With r2SCAN, we obtain for Ag3Ca3PSb2 (P-62m) a closest Ag–P contact distance of 2.82 Å, a closest Ag–Sb contact distance of 2.89 Å and a closest Ca–P contact distance of 2.89 Å.
Calculations on ordered RbTe0.5S0.5 (Pnma) with r2SCAN+rVV10 yield a closest Te–S contact distance of 2.56 Å and a closest Rb–S contact distance of 3.29 Å.
With r2SCAN+rVV10, we obtain for Rb2Na2CeSe4 (C2/m) a closest Na–Se contact distance of 2.75 Å, a closest Ce–Se contact distance of 2.89 Å and a closest Rb–Se contact distance of 3.42 Å.
With r2SCAN, we obtain for Ba2NdO6Pa (Fm-3m) a closest Pa–O contact distance of 2.17 Å, a closest Nd–O contact distance of 2.32 Å and a closest Ba–O contact distance of 3.18 Å.
Calculations on C6H8Cl2N4S2 (P21/c) with r2SCAN+rVV10 yield a closest H–N contact distance of 1.02 Å, a closest C–H contact distance of 1.08 Å, a closest C–N contact distance of 1.31 Å, a C–C nearest-neighbor distance of 1.36 Å, a closest C–S contact distance of 1.73 Å and a closest H–Cl contact distance of 2.09 Å.
Calculations on Ag3O12SrTi4 (Im-3) with r2SCAN yield a closest Ti–O contact distance of 1.97 Å, a closest Ag–O contact distance of 2.18 Å and a closest Sr–O contact distance of 2.66 Å.
With r2SCAN+rVV10, we obtain for C24H18N10O10 (P-1) a closest H–N contact distance of 1.02 Å, a closest C–H contact distance of 1.08 Å, a closest O–N contact distance of 1.22 Å, a closest C–O contact distance of 1.24 Å, a N–N nearest-neighbor distance of 1.25 Å and a closest C–N contact distance of 1.33 Å.
Calculations on FeSe2Zr6 (P-62m) with r2SCAN yield a closest Zr–Fe contact distance of 2.58 Å and a closest Zr–Se contact distance of 2.88 Å.
Calculations on Cs2F6HgPd (I4/mmm) with r2SCAN yield a closest Pd–F contact distance of 1.99 Å, a closest Hg–F contact distance of 2.04 Å and a closest Cs–F contact distance of 3.18 Å.
With r2SCAN, we obtain for Au3Ba6O (Cmc21) a closest Ba–O contact distance of 2.50 Å and a closest Ba–Au contact distance of 3.26 Å.
With r2SCAN+U, we obtain for O7RaSi2V (I4/mmm) a closest Si–O contact distance of 1.61 Å, a closest V–O contact distance of 1.61 Å and a closest Ra–O contact distance of 3.01 Å.
With r2SCAN, we obtain for MgPdSc (Cmcm) a closest Mg–Pd contact distance of 2.79 Å and a closest Sc–Pd contact distance of 2.81 Å.
With r2SCAN, we obtain for U2Mn2C3 (C2/m) a closest Mn–C contact distance of 1.90 Å and a closest U–C contact distance of 2.36 Å.
With r2SCAN, we obtain for Ir4Si2Sr (P42/mnm) a closest Ir–Si contact distance of 2.49 Å and a closest Sr–Si contact distance of 2.97 Å.
With r2SCAN+rVV10, we obtain for Bi2Ca2SeSr2 (I4/mmm) a closest Ca–Se contact distance of 2.66 Å, a closest Sr–Se contact distance of 3.09 Å and a closest Sr–Bi contact distance of 3.36 Å.
With r2SCAN, we obtain for Mg6ZrSn (Amm2) a Mg–Mg nearest-neighbor distance of 2.97 Å and a closest Zr–Sn contact distance of 3.07 Å.